Calculated properties

- the gas-phase dissociation SnMe2Br⁺ → SnMeBr + CH3⁺: ωB97M-V//ωB97X-D3(BJ) (remark: not checked against measurements) energy change on dissociation at 0 K 4.21 eV